La3Al15Si5O37 (Cc) was studied in DFT (PBEsol) (remark: doubtful: the cell isn't fully relaxed; without LO-TO splitting), where its ω_max(Γ) equals 1032 cm-1.

Fe8Mn4NiPd (No. 5) was studied in MACE-MPA-0 (machine-learned potential) (remark: without LO-TO splitting), where its ω_max(Γ) equals 246 cm-1.

CoCrFe6Ni6Pt2 (No. 8) was studied in PET-OMat-S (machine-learned potential) (remark: without LO-TO splitting), where its ω_max(Γ) equals 269 cm-1.

Ga2GeNa2Sn (No. 187) was studied in PBEsol+SOC (remark: without LO-TO splitting), where its ω_max(Γ) equals 227 cm-1.

HgMg3S3Se (No. 38) was studied in DFT (r2SCAN) (remark: without LO-TO splitting), where its ω_max(Γ) equals 344 cm-1.

Within DFT (PBEsol), SnTa (No. 194) (remark: without LO-TO splitting) is found to have an ω_max(Γ) of 236 cm-1.

C5H5NO3 (No. 62) (4 GPa) was studied in SevenNet-0+D3(BJ) (machine-learned potential) (remark: without LO-TO splitting), where its ω_max(Γ) equals 3322 cm-1.

Mo7Zr (No. 123) was studied in PET-MAD-S 1.6 (machine-learned potential) (remark: without LO-TO splitting), where its ω_max(Γ) equals 248 cm-1.